Computed values

PET-MAD-S 1.6 (machine-learned potential) gives SnPb₂Mg₂Se₂Te₃ (space group Imm2) (remark: doubtful: the cell and its end members may not have kept one structure) a mixing enthalpy with respect to Immm Pb₃Mg₂Se₂Te₃ and Immm Sn₃Mg₂Se₂Te₃ of 2.249 meV/atom.